Task: estimate the DFT-LDA result for InScO3 (R3c).
Answer: effective mass of electrons 0.40 m0

Task: estimate the DFT (PBE) result for Ga2AlBAs4 (Pm).
Answer: effective mass of electrons 0.20 m0

Q: What does DFT (PBE) give for ordered Ge0.3Si0.7 (Cm)?
A: The effective mass of electrons is 0.26 m0.

Task: estimate the DFT (PBEsol) result for BeZn3S4 (P3m1) (+2% biaxial strain in the (11-20) plane, other dimensions held).
Answer: effective mass of electrons 0.20 m0

Q: What does DFT (PBEsol) give for a sheet of GaSe (+0.5% uniaxial strain along a shortest lattice vector)?
A: The effective mass of electrons is 0.15 m0.

Q: What does DFT-LDA give for Sn2OF2 (C2/m)?
A: The effective mass of electrons is 0.77 m0.

Q: What does GFN1-xTB (tight binding) give for ordered MoSe0.25S1.75 (Cm) (+0.75% biaxial strain in the (001) plane) (remark: doubtful: it relaxed to a cell whose proportions differ from the given one's by over 8%)?
A: The effective mass of electrons is 0.81 m0.

Q: What does DFT (r2SCAN) give for rock-salt ZnO (Fm-3m)?
A: The effective mass of electrons is 0.22 m0.
Experiment gives ZnO (wurtzite, P63mc) an electron mass of 0.27 m_e.

Q: What does DFT (PBE) give for CaCd2Zn3O6 (P3m1)?
A: The effective mass of electrons is 0.16 m0.

Q: What does DFT (PBE) give for ordered LiTa0.5Nb0.5O3 (R3) (+1.5% uniaxial strain along [1-100])?
A: The effective mass of electrons is 1.04 m0.

Q: What does PBE+D3(BJ) give for Ga3TeSe2 (Cm) (-1.2% biaxial strain in the (001) plane)?
A: The effective mass of electrons is 0.09 m0.

Task: estimate the revTPSS result for Zn7Se2Te5 (R3m) (-2.4% biaxial strain in the (0001) plane).
Answer: effective mass of electrons 0.10 m0

Q: What does DFT (PBEsol) give for 4H-ZnS (+1.5% biaxial strain in the (0001) plane, other dimensions held)?
A: The effective mass of electrons is 0.16 m0.
Experimentally, unstrained ZnS (hexagonal (C6v)) has an electron mass of 0.28 m_e (single crystal).

Task: estimate the DFT (PBE) result for Ti2N2O (Cmc21) (+1.5% biaxial strain in the (010) plane).
Answer: effective mass of electrons 1.01 m0

Task: estimate the DFT (PBEsol) result for spinel Zn2SiO4.
Answer: effective mass of electrons 0.30 m0

Task: estimate the optB88-vdW result for LiCH3O3 (Pna21) (-1% biaxial strain in the (001) plane).
Answer: effective mass of electrons 2.87 m0